Calculated properties

crystal	space group	case	method	remark	result	expt.
cotunnite HfO2	Pnma	Cu substituting for Hf, 25% Cu	r²SCAN	-	calculated maximum gap around the Fermi energy 3.423 eV; calculated HOMO-LUMO gap 0.000 eV	undoped HfO2 (phase not stated): band gap = 5.8 eV
(101̄1) trigonal SrMg₂As₂ surface	P3̄m1, #164	d_slab = 10.1 Å	rSCAN	doubtful: it includes the strain energy of another functional's geometry	surface formation energy 0.54 J/m²	-
monoclinic GeSi₅C₅Sn	Pm, #6	substitutional Sb on the Sn site, 1 of 4 replaced	r2SCAN+SOC	doubtful: it includes the strain energy of another functional's geometry	ΔE_sub 1.28 eV	-
monoclinic TaMo₃Se₈	Pm, #6	2D sheet, thickness of 2 layers	r2SCAN-L	-	average DOS within approximately ±0.2 eV of the Fermi level 0.357 states/eV per atom	-
trigonal SnPt₂Se₆	P3̄1m, #162	2D sheet, layer count 1	r2SCAN+D3(BJ)	-	energy of cleavage 0.31 J/m²	-
tetragonal RuIrCu	P4/nmm, #129	-	HISS	-	calculated bandgap 0.00 eV	-
PuB12	Fm-3m	(001) surface, 7.4 Å film	r²SCAN	doubtful: it includes the strain energy of another functional's geometry	surface formation energy 4.08 J/m²	-
chalcopyrite ZnGeAs₂	-	substitutional Ni on the Zn site, 6.25% Ni-doped	r²SCAN	doubtful: the moment doesn't fit the electron count, so bands are partly filled on this k-mesh	net spin magnetic moment per cell 1.418 μB; maximum local spin moment 0.803 μB	-
TiNb2Mo5	I4/mmm	Hf substituting for Ti, 1 in 4	PBEsol	-	average DOS within approximately ±0.4 eV of the Fermi level 0.756 states/eV per atom	-
(100) tetragonal MgAg₂GeS₄ surface	I4̄, #82	d_slab = 14.1 Å	r2SCAN+rVV10	-	calculated bandgap 1.57 eV	-
Sc2ZrAl5	I4/mmm	(100) surface, 4.1 Å film	r²SCAN	-	calculated bandgap 0.00 eV	-
(001) perovskite YbVO₃ surface	-	d_slab = 10.3 Å	PBEsol	doubtful	average DOS within approximately ±0.2 eV of the Fermi level 0.925 states/eV per atom	-